Computed values

crystal; space group; system; theory; mean distance from Al to 6 O neighbours (for the defect's Al) [Å]
alpha-aluminum oxide; R-3c, No. 167; Al_{i} center, S6 geometry, q = +3; PBEsol at r2SCAN's lattice; 1.863